* In2Al2NP3 (Amm2), under biaxial strain of -4.5% in the (001) plane, other dimensions fixed: MACE-MPA-0+D3(BJ) (machine-learned potential) energy relative to the unstrained cell 52.85 meV/atom, mean in-plane stress, positive in tension -10.59 GPa
* Na2InYI6 (R3), lattice fixed to that of Na2InBiI6: PBEsol (remark: without LO-TO splitting) top optical phonon 161 cm-1
* TiCrNiAl (F-43m): LDA net moment 0.65 μB/atom
* VCu7 (Fm-3m): HISS density of states within about 0.2 eV of the Fermi level 0.265 states/eV per atom, spin polarisation near the Fermi level -18.40 %, largest spin moment on one atom 2.485 μB